First-principles data

| compound | theory | r2SCAN superconducting critical temperature from the anisotropic Eliashberg equations with any spin–orbit coupling (SOC) correction applied [K] |
|---|---|---|
| rock-salt YAs | anisotropic Eliashberg theory in r2SCAN | 0.0 |